DFT results

compound & case & method & remark & initial-state O 1s binding-energy shift (relative to its element's mean in the defect-free film) [eV] & initial-state O 1s binding-energy shift (relative to the same atom without the defect) [eV] \\
\hline
a-InGaZnO$_4$ at a low density of 4.75 g/cm³ & O atom (bonded to 2 In, 1 Ga and 1 Zn; 3.13 Å from the defect) at an O vacancy (charge +2; the missing O was bonded to 2 In and 1 Zn; nearest metals In at 2.2 Å, Zn at 2.3 Å, In at 2.4 Å, Ga at 3.2 Å and In at 3.5 Å) & r²SCAN & not checked against measurements; a learned potential made the glass; includes a lasting rearrangement of the glass; without the cell's charged background, about 0.2 eV higher per unit of positive charge; with the core hole its sign may differ & 0.08 & 0.19 \\